According to DFT-r2SCAN, (H₃O)H₂SO₄(HSO₄)·H₂O (space group P1, #1) has a theoretical min. direct gap of 6.40 eV.
At the DFT-HSE06 level, CsBaLa₃Sb₂TeSeS (space group R3m, #160) shows a theoretical min. direct gap of 1.23 eV, a mass per unit volume of 5.28 g/cm3 and a formation energy ΔEcp relative to the most competing phases of 76 meV/atom.
According to DFT-r2SCAN, intermetallic TmRhBi (space group P6̄2m, #189) has an incompressibility of 111 GPa.
According to DFT-r2SCAN, gadolinium niobium molybdenum hydride (GdNb₂Mo₂H₄) (space group I4/mmm, #139) has a net magnetization of 0.78 μB per atom.